According to r²SCAN, MgIr2S4 in Fd-3m has a magnetic moment of 0.0 μB/atom.

According to HSE06 with spin-orbit coupling where it matters, over all directions, β-In2Se3 in R-3m (carriers: both) has an electron effective mass of 0.21 m_e. Experimentally, In2Se3 (phase not stated) has an electron mass of 0.24 m_e.